Task: estimate the SevenNet-l3i5 (machine-learned potential) result for the (110) surface plane of MoSi2-type AlCr2 (t_film = 8.3 Å).
Answer: surface formation energy 2.73 J/m²

Q: What does DFT (PBE) give for the (001) surface of NiWO4 [P2/c] (7.4 Å film)?
A: The net spin moment is 0.33 μ_B/atom.

Q: What does HSE06@PBE give for the (100) surface plane of Al3AsP2 [Pmn21] (t_film = 5.9 Å)?
A: The ionization energy is 5.92 eV.

Task: estimate the WC result for substitutional zinc on the indium site in HgIn [R-3m] (Zn doping level: 25%).
Answer: mean density of states in a window of roughly ±0.4 eV centred on E_F 0.357 states/eV per atom